PBEsol ΔSCF on r2SCAN+rVV10 geometries run on (101) face of alpha-cristobalite SiO₂ carrying 4.9 hydroxyls per square nanometre as single silanols, C atom (in C12H31MoN4; bonded to N and 3 C; C-N 1.44 Å, C-C 1.54 Å) of the adsorbed product of the step O-H* + Mo(NtBu)2(NMe2)2 → O-Mo(NtBu)(NHtBu)(NMe2)2*, surface concentration Γ = 0.61 nm⁻² (remark: not checked against measurements; the product may have lower forms) finished: core-level C 1s binding-energy shift (relative to C bonded to N and 3 C in gaseous Mo(NtBu)2(NMe2)2) = 0.95 eV
RPBE ΔSCF on r2SCAN+rVV10 geometries run on bare Ru(0001) surface, C atom (bonded to O and Co, and to 3 Ru of the surface; one of 2 alike) of intact adsorbed CoCp(CO)2, surface concentration Γ = 0.99 nm⁻² (remark: not checked against measurements; at best metastable, as a reacted form is lower) finished: C 1s BE shift with respect to C bonded to O and Co in CoCp(CO)2 vapor, with the adsorbate-free surface's WF added = -2.39 eV
PBEsol ΔSCF on r2SCAN+rVV10 geometries run on F-terminated Si(100)-(2×1) (one F per dimer atom), C atom (bonded to 3 H and N; one of 2 alike) of intact adsorbed SiMe3(NMe2), surface concentration Γ = 0.85 nm⁻² (remark: not checked against measurements) finished: C 1s core-level shift (CLS) from the C site with 3 H and one N as nearest neighbors in an isolated DMATMS molecule = 0.80 eV
r2SCAN ΔSCF on r2SCAN+rVV10 geometries run on β-Si₃N₄(0001) slab terminated by 6.0 NH₂ and 6.0 NH per square nanometer of surface, C atom (in C4H10Al; bonded to 2 H, C and Al; one of 2 alike) of the adsorbed product of the step N-H* + AlEt3 → N-AlEt2* + C2H6, surface concentration Γ = 0.67 nm⁻² (remark: not checked against measurements; the product may have lower forms) finished: carbon 1s core-electron binding energy shift (ΔCEBE) from C bonded to 2 H, C and Al in an isolated Al(C₂H₅)₃ molecule = -2.55 eV, initial-state part of the C 1s shift (relative to C bonded to 2 H, C and Al in gaseous AlEt3) = -1.36 eV, final-state (screening) part of the C 1s shift (relative to C bonded to 2 H, C and Al in gaseous AlEt3) = -1.19 eV
r2SCAN ΔSCF on r2SCAN+rVV10 geometries run on HfO₂(1̄11) (monoclinic, clean surface), C atom (bonded to 3 H and Si; one of 2 alike) of intact adsorbed SiMe2(NMe2)2, surface concentration Γ = 0.76 nm⁻² (remark: not checked against measurements; at best metastable, as a reacted form is lower) finished: C 1s XPS chemical shift vs. C bonded to 3 H and one Si in gas-phase BDMADMS = -0.01 eV, initial-state contribution to the C 1s core-level shift relative to C bonded to 3 H and Si in gas-phase SiMe2(NMe2)2 = 1.03 eV, final-state term of the C 1s CLS vs C bonded to 3 H and Si in SiMe2(NMe2)2(g) = -1.04 eV
r2SCAN ΔSCF on r2SCAN+rVV10 geometries run on bare C54-TiSi2(001), C atom (in C4H10N; bonded to 2 H, N and C; one of 2 alike) of reacted Ta(NtBu)(NEt2)3 (split into C12H29N3Ta (on Si and Ti) and C4H10N (on Si and Ti)), coverage 0.64 per nm² (remark: not checked against measurements; the thin slab distorts; the surface is metastable, as it has a lower form; other products may be lower) finished: core-level C 1s binding-energy shift (relative to C bonded to 2 H, N and C in gaseous Ta(NtBu)(NEt2)3, after adding the adsorbate-free surface's work function) = -1.19 eV, initial-state part of the C 1s shift (relative to C bonded to 2 H, N and C in gaseous Ta(NtBu)(NEt2)3, after adding the adsorbate-free surface's work function) = 0.73 eV, final-state (screening) part of the C 1s shift (relative to C bonded to 2 H, N and C in gaseous Ta(NtBu)(NEt2)3, after adding the adsorbate-free surface's work function) = -1.92 eV
PBEsol ΔSCF on r2SCAN+rVV10 geometries run on amorphous Al₂O₃ with 7.2 OH groups/nm², C atom (in C8H25MoN4; bonded to 3 H and N; one of 8 alike) of reacted Mo(NMe2)4 (turned into C8H25MoN4 (with H from the slab, on O)), surface concentration Γ = 0.90 nm⁻² (remark: not checked against measurements; one small patch, and a learned potential made the glass; the surface is metastable, as it has a lower form; other products may be lower) finished: core-level C 1s binding-energy shift (relative to C bonded to 3 H and N in gaseous Mo(NMe2)4) = 0.60 eV
PBEsol ΔSCF on r2SCAN+rVV10 geometries run on bare Mo(110) surface, C atom (in C10H14CuO4; bonded to 3 H and C, and to Mo of the surface) of the adsorbed product of the step Cu(acac)2 → Cu(acac)* + acac*, surface concentration Γ = 0.89 nm⁻² (remark: not checked against measurements; the product may have lower forms) finished: shift in C 1s core ionisation energy (binding energy plus adsorbate-free surface work function) relative to carbon attached to 4 H in CH₄ gas = -1.06 eV
r2SCAN ΔSCF on r2SCAN+rVV10 geometries run on hydroxylated hexagonal La2O3(0001), with 10.0 OH per nm², C atom (in C2H5S; bonded to 2 H, C and S) of reacted EtSH (split into C2H5S (on La) and H (on O)), coverage 0.83 per nm² (remark: not checked against measurements; one of several forms of this termination; the surface is metastable, as it has a lower form; other products may be lower; a little less sure, as it converged slowly) finished: core-level C 1s binding-energy shift (relative to C bonded to 2 H, C and S in gaseous EtSH) = -2.46 eV, final-state (screening) part of the C 1s shift (relative to C bonded to 2 H, C and S in gaseous EtSH) = -1.31 eV
RPBE ΔSCF on r2SCAN+rVV10 geometries run on bare NiAl(110), C atom (bonded to H, 2 C and Mg; one of 5 alike) of intact adsorbed MgCp2, coverage 1.08 per nm² (remark: not checked against measurements; partly dissociated, with a bond stretched by over 18%) finished: core-level C 1s binding-energy shift (relative to C bonded to H, 2 C and Mg in gaseous MgCp2, after adding the adsorbate-free surface's work function) = -1.07 eV
RPBE ΔSCF on r2SCAN+rVV10 geometries run on bare RuAl(110), C atom (bonded to 3 H and N; one of 6 alike) of intact adsorbed SiH(NMe2)3, coverage 1.00 per nm² (remark: not checked against measurements; at best metastable, as a reacted form is lower; the hole is probably overscreened in this small cell) finished: shift in carbon 1s binding energy from that of carbon bonded to 3 H and N in tris(dimethylamino)silane vapour, on adding the work function of the surface without the adsorbate = -0.54 eV
PBEsol ΔSCF on r2SCAN+rVV10 geometries run on clean NiSi(010) (Pnma setting, b the shortest axis), C atom (in C5H5; bonded to H and 2 C, and to Ni of the surface; one of 4 alike) of reacted MgCp2 (split into C5H5Mg (on Ni) and C5H5 (on Ni and Si)), surface concentration Γ = 0.89 nm⁻² (remark: not checked against measurements; the thin slab distorts; the surface is metastable, as it has a lower form; other products may be lower) finished: core-level C 1s binding-energy shift (relative to C bonded to H, 2 C and Mg in gaseous MgCp2, after adding the adsorbate-free surface's work function) = -0.86 eV
PBEsol ΔSCF on HSE06 geometries run on SiO2 on the polar faces of 4H-SiC, added C atom (bonded to 1 H at 1.10 Å, 1 O at 1.47 Å and 2 Si at 1.84 to 1.97 Å; 1.0 Å into the amorphous SiO2 from the interface at the Si face (0001) of 4H-SiC) at interstitial C (charge 0; 1.0 Å into the amorphous SiO2 from the interface at the Si face (0001) of 4H-SiC) in a stack (remark: atoms' shifts narrowly missed their lab check; one small model of the interface; a bond of the stack has broken; includes this model's interface dipole) finished: C 1s binding energy shift with respect to the average in the interior of defect-free 4H-SiC = 1.54 eV, ΔE_init(C 1s) relative to the mean binding energy inside defect-free 4H-SiC = 0.87 eV, C 1s CLS, final-state part (ref. mean line inside defect-free 4H-SiC) = 0.67 eV
PBEsol ΔSCF on r2SCAN+rVV10 geometries run on bare Rh(111) surface, C atom (bonded to 2 H, and to 3 Rh of the surface) of intact adsorbed CH2, surface concentration Γ = 1.01 nm⁻² (remark: not checked against measurements; at best metastable, as a reacted form is lower) finished: shift in C 1s core ionisation energy (binding energy plus adsorbate-free surface work function) relative to carbon attached to 4 H in CH₄ gas = -1.69 eV
r2SCAN ΔSCF on r2SCAN+rVV10 geometries run on bare W(110) surface, C atom (in C8H8O2Ru; bonded to 2 H and 2 C; one of 2 alike) of reacted tricarbonyl(1,3-cyclohexadiene)ruthenium (split into C8H8O2Ru (on W) and CO (on W)), surface concentration Γ = 0.88 nm⁻² (remark: not checked against measurements; other products may be lower; a charge-transfer final state, so the main line may lie higher) finished: core-level C 1s binding-energy shift (relative to C bonded to 2 H and 2 C in gaseous Ru(chd)(CO)3, after adding the adsorbate-free surface's work function) = -1.18 eV, final-state (screening) part of the C 1s shift (relative to C bonded to 2 H and 2 C in gaseous Ru(chd)(CO)3, after adding the adsorbate-free surface's work function) = -1.60 eV
RPBE ΔSCF on r2SCAN+rVV10 geometries run on bare Ir(111) surface, C atom (in C6H18N3Si; bonded to 3 H and N; C-N 1.45 Å) of reacted SiH(NMe2)3 (split into C6H18N3Si (on Ir) and H (on Ir)), surface concentration Γ = 0.98 nm⁻² (remark: not checked against measurements; other products may be lower; the hole is probably overscreened in this small cell) finished: shift in carbon 1s binding energy from that of carbon bonded to 3 H and N in tris(dimethylamino)silane vapour, on adding the work function of the surface without the adsorbate = 0.01 eV